compound	symmetry	system	functional	calculated band gap [eV]
ScAu3	Pmmn	(100) face, 7.2 Å thick layer	HSE	0.00